Ta_Mo at the unstable stacking fault along the 1/2[1-11] slip path on (110) in Mo (space group #229) was studied in r²SCAN, where its tantalum Bader net charge at the nearest site to the fault plane equals 0.60 e, its nearest-neighbor distance of Ta on the site nearest the fault plane equals 2.752 Å, its Bader charge on Ta in the bulk-like region far from the fault equals 0.61 e, its nearest-neighbor distance of Ta far from the fault equals 2.751 Å and its relaxation volume Ω_rel in the bulk-like region distant from the fault equals 2.0 Å^3.
W_Ga-H complex near the a-HfO2/a-InGa3Zn2O8 interface (1.5 Å deep in a-InGa3Zn2O8, measured from interface 1) was studied in HSE06 (remark: one site in one model; one charge is only metastable; includes a wider rearrangement of the stack; this method missed its lab check), where its (+3/+2) charge transition level above the VBM of amorphous InGa3Zn2O8 equals 3.97 eV and its (+1/0) charge transition level above the VBM of amorphous InGa3Zn2O8 equals 4.28 eV.
Within r2SCAN + spin-orbit coupling + Boltzmann transport with a constant mean free path, KHg2-type Al2Sr (structure optimized with r2SCAN, axes chosen so that b > c > a) (remark: the same calculation in r2SCAN missed its lab check; a component's sign depends on the scattering that is assumed; so anisotropic that a polycrystal's value can lie far from the mean) is found to have an ordinary RH at 295 K (H ∥ a, low-field limit, negative if electron-like) of -5.89 ×10⁻¹⁰ m³/C, an ordinary low-field Hall coefficient RH for B ∥ b at 295 K (negative for electrons) of 12.1 ×10⁻¹⁰ m³/C, an ordinary part of the weak-field Hall coefficient at 295 K for H//c (RH < 0 if electron-like) of 5.57 ×10⁻¹⁰ m³/C and a directional mean of the ordinary Hall coefficient for ωcτ ≪ 1 at 295 K (RH < 0 for electrons) of 3.92 ×10⁻¹⁰ m³/C.
gaseous BiBr2 was studied in ωB97M-V//PBE0-D3(BJ), where its spin multiplicity of the lowest-energy spin state equals 2.
Within RPBE on r2SCAN+rVV10 geometries, a shorted capacitor of tetragonal (P4mm) BaTiO3 (001) between TiN(001) electrodes (17 cation planes thick, ending in BaO, rock-salt TiN strained to fit the film, abrupt single-domain model) (remark: the same calculation in HSE06 missed its lab check; the electrode is strained by up to 6.1%; carriers spilled into the film in r2SCAN+rVV10, so barriers and fields reflect a pinned band edge, not the interface) is found to have a φBn at the interface where P points from the electrode into the film of -0.47 eV, a Schottky barrier for electrons ΦBn (P toward the contact) of -0.01 eV, a φBp at the interface where P points from the electrode into the film of 2.39 eV and a hole SBH at the interface on the head side of the polarization vector of 1.92 eV.
Laves phase Bi2Rb (geometry optimized at the r²SCAN level) was studied in PBEsol (remark: without dispersion, so weakly bound layers or chains may lie too far apart), where its ρλ at constant λ equals 15.1 ×10⁻¹⁶ Ω m².
gas-phase ligand exchange between NiCl2 and BH3 to form NiHCl and BH2Cl was studied in ωB97X-D3(BJ), where its molar reaction entropy ΔrS at T = 298 K and p = 1 bar equals 30.0 J/(mol K) and its zero-point vibrational energy contribution to the heat of reaction equals -3.4 kJ mol⁻¹.
Within HSE06 on r2SCAN geometries, a Zn atom (bonded to 3 O; to 4 O without the defect; 2.58 Å from the defect) at an O vacancy holding two H (charge +2; as one H on metal and a hydroxyl; the missing O was bonded to 2 In and 1 Zn; nearest metals In at 2.1 Å, In at 2.1 Å, Zn at 2.6 Å, Zn at 3.6 Å and Zn at 3.6 Å) in low-density a-InGaZnO4 (ρ = 5.53 g/cm³) (remark: such values missed their lab check; a learned potential made the glass) is found to have a ⁶⁷Zn quadrupole coupling constant (C_Q) of 53.9 MHz.